DFT results

* trigonal B2Cd2IrRe (P-3m1), (0001) face: r2SCAN+rVV10 E_vac − EF 4.04 eV
* Ca2AgSi2 (Cmcm), (010) surface: r²SCAN E_vac − EF 2.22 eV
* cubic OsTcZr2 (Fm-3m), (110) face: r²SCAN E_vac − EF 4.25 eV
* cubic BeHf (Pm-3m), (110) face: r2SCAN+rVV10 E_vac − EF 4.22 eV
* tetragonal Cu3Sc (I4/mmm), (112) face: r²SCAN E_vac − EF 3.89 eV
* Ce2BiN2 (I4/mmm), (101) surface: r2SCAN+rVV10 E_vac − EF 4.01 eV
* rhombohedral LaN2Th (R-3m), (10-14) face: r²SCAN E_vac − EF 1.95 eV
* KPt2Si (P-3m1), (0001) surface: r²SCAN E_vac − EF 0.96 eV